Task: estimate the r2SCAN+rVV10 result for Zn2P2Se6 (zinc phosphorus triselenide) [No. 148].
Answer: VB1–VB2 splitting at the VBM 0.67 eV, minimum energy separation to the next conduction band for states near the CBM 0.80 eV, smallest energy separation to the next band among states near the valence band maximum 0.39 eV and average in-plane hole effective mass 0.46 mₑ

Task: estimate the r2SCAN result for BaZn2ThO5 (barium zinc thorium oxide) [No. 123].
Answer: VB1–VB2 splitting at the VBM 0.15 eV, minimum energy separation to the next conduction band for states near the CBM 1.45 eV and smallest energy separation to the next band among states near the valence band maximum 0.13 eV

Q: What does r2SCAN+rVV10 give for In5Te6Cl3 [No. 6]?
A: The VB1–VB2 splitting at the VBM is 1.27 eV, the minimum energy separation to the next conduction band for states near the CBM is 0.26 eV, the smallest energy separation to the next band among states near the valence band maximum is 1.02 eV, the smallest effective mass of holes parallel to the layers is 0.32 mₑ and the maximum-to-minimum intralayer mh* ratio is 93.9.

Q: What does r2SCAN+rVV10 give for Mg3Ga4S9 (magnesium gallium sulfide) [No. 164]?
A: The VB1–VB2 splitting at the VBM is 0.00 eV, the minimum energy separation to the next conduction band for states near the CBM is 0.09 eV, the smallest energy separation to the next band among states near the valence band maximum is 0.00 eV and the electron effective mass averaged in the layer plane is 0.20 mₑ.

Task: estimate the r2SCAN+rVV10 result for CaBi2Br2 [R-3m].
Answer: VB1–VB2 splitting at the VBM 0.00 eV, minimum energy separation to the next conduction band for states near the CBM 1.51 eV, smallest energy separation to the next band among states near the valence band maximum 0.00 eV and average effective mass of the heavier carrier 0.37 mₑ

Task: estimate the r2SCAN+rVV10 result for Cd2Ga5As5I4 [No. 44].
Answer: VB1–VB2 splitting at the VBM 0.47 eV, minimum energy separation to the next conduction band for states near the CBM 0.39 eV, smallest energy separation to the next band among states near the valence band maximum 0.32 eV and electron effective mass averaged in the layer plane 0.11 mₑ

Q: What does r2SCAN+rVV10 give for ThNCl (thorium nitride chloride) [No. 129]?
A: The VB1–VB2 splitting at the VBM is 0.88 eV, the minimum energy separation to the next conduction band for states near the CBM is 1.08 eV, the smallest energy separation to the next band among states near the valence band maximum is 0.51 eV, the splitting between the spin-up and spin-down conduction band minima is 0.00 eV and the splitting between the spin-up and spin-down valence band maxima is 0.00 eV.

Q: What does r2SCAN give for CaGa2SiO6 [No. 4]?
A: The VB1–VB2 splitting at the VBM is 0.03 eV, the minimum energy separation to the next conduction band for states near the CBM is 1.76 eV, the smallest energy separation to the next band among states near the valence band maximum is 0.00 eV, the splitting between the spin-up and spin-down conduction band minima is 0.00 eV and the splitting between the spin-up and spin-down valence band maxima is 0.00 eV.

Task: estimate the r2SCAN result for SrMnSbF [No. 129].
Answer: VB1–VB2 splitting at the VBM 0.00 eV, minimum energy separation to the next conduction band for states near the CBM 0.00 eV and smallest energy separation to the next band among states near the valence band maximum 0.00 eV

Q: What does r2SCAN give for AgAuCl4 (silver tetrachloroaurate) [No. 82]?
A: The VB1–VB2 splitting at the VBM is 0.00 eV, the minimum energy separation to the next conduction band for states near the CBM is 3.89 eV, the smallest energy separation to the next band among states near the valence band maximum is 0.00 eV and the larger of the electron and hole density-of-states effective masses (r2SCAN) is 7.22 mₑ.

Q: What does r2SCAN give for β-tellurium(VI) oxide?
A: The VB1–VB2 splitting at the VBM is 0.10 eV, the minimum same-k energy spacing from the lowest conduction band to the next near the conduction band minimum is 4.98 eV, the smallest energy separation to the next band among states near the valence band maximum is 0.00 eV, the splitting between the spin-up and spin-down conduction band minima is 0.00 eV and the splitting between the spin-up and spin-down valence band maxima is 0.00 eV.

Q: What does a calculation of effective masses (r2SCAN on HSE06's structure, without spin-orbit coupling) give for Mg3ScO3N [P4/mmm]?
A: The VB1–VB2 splitting at the VBM is 0.00 eV, the minimum energy separation to the next conduction band for states near the CBM is 1.92 eV, the smallest energy separation to the next band among states near the valence band maximum is 0.00 eV and the direction-averaged effective mass of electrons or holes, whichever is heavier (r2SCAN) is 0.37 mₑ.

Task: estimate the r2SCAN+rVV10 result for ordered Mg0.5Cd0.5O2H2 [No. 164].
Answer: VB1–VB2 splitting at the VBM 0.00 eV, minimum energy separation to the next conduction band for states near the CBM 2.21 eV, smallest energy separation to the next band among states near the valence band maximum 0.00 eV and average in-plane hole effective mass 2.20 mₑ

Task: estimate the r2SCAN result for TlPb2Nb3O10 (thallium lead niobium oxide) [No. 26].
Answer: VB1–VB2 splitting at the VBM 0.00 eV, minimum energy separation to the next conduction band for states near the CBM 0.01 eV, smallest energy separation to the next band among states near the valence band maximum 0.00 eV, splitting between the spin-up and spin-down conduction band minima 0.00 eV and splitting between the spin-up and spin-down valence band maxima 0.00 eV

Task: estimate the r2SCAN+rVV10 result for TcAlSi (technetium aluminum silicide) [No. 129].
Answer: VB1–VB2 splitting at the VBM 0.09 eV, minimum energy separation to the next conduction band for states near the CBM 1.65 eV, smallest energy separation to the next band among states near the valence band maximum 0.07 eV, average effective mass of the heavier carrier 0.62 mₑ and contrast between the preferred directions of electrons and holes 18.1

Task: estimate the r2SCAN result for CaPbI4 (calcium lead iodide) [No. 51].
Answer: VB1–VB2 splitting at the VBM 0.66 eV, minimum energy separation to the next conduction band for states near the CBM 1.09 eV, smallest energy separation to the next band among states near the valence band maximum 0.41 eV and r2SCAN hole effective mass averaged in the layer plane 0.95 mₑ